Calculated properties

| formula | symmetry | case | functional | remark | result |
|---|---|---|---|---|---|
| LiBeP | P-6m2 | - | hybrid DFT (HSE06) | - | calculated electronic band gap 0.00 eV |
| MoNb2O8 | P1, No. 1 | +1.6% biaxial strain in the (001) plane | hybrid DFT (HSE06) | - | calculated electronic band gap 3.48 eV |
| PbGa4 | I4/m, No. 87 | on the lattice of Al4Pb | PET-OMat-S (machine-learned potential) | without LO-TO splitting | highest optical phonon frequency at Γ 151 cm^-1 |
| GaInLi2S4 | I-4, No. 82 | - | DFT (r2SCAN) | - | minimum optical phonon frequency ω_min at the Γ point (imaginary modes negative) 102.2 cm^-1 |